DFT results

elementary step CH2CCC* + O* → CHCCC* + OH* on Ru(0001) | harmonic transition-state theory on r²SCAN+rVV10//rev-vdW-DF2 (remark: the same calculation in rev-vdW-DF2 missed its lab check on barriers) | common logarithm of the rate constant of the forward reaction in s⁻¹ per site, at 200 °C and unit coverages -4.2 | common logarithm of the rate constant of the forward reaction in s⁻¹ per site, at 300 °C and unit coverages -1.0 | common logarithm of the rate constant of the forward reaction in s⁻¹ per site, at 400 °C and unit coverages 1.2 | log10 of the backward rate constant in site⁻¹ s⁻¹ at 300 °C and unit coverages 3.3